Computed values

Crystal & Symmetry & Theory & Bulk modulus [GPa] \\
\hline
monoclinic SrFe$_2$O$_4$ & P2$_1$/c & r2SCAN+U & 82 \\